Calculated properties

uncovered (111) face of copper, surface Cu atom (bonded to 9 Cu, and to Cl of the adsorbate; level with the adsorbate-free surface's top heavy atom; one of 10 alike) beside reacted SnCl4 (split into Cl2Sn (on Cu) and 2 × Cl (on Cu)), θ = 1.14 nm⁻²
functional: r2SCAN+rVV10
remark: other products may be lower
d_min(Cu–Cu): 2.48 Å
longest Cu–Cu bond length: 2.57 Å
surface–adsorbate Cu–Cl bond length: 2.36 Å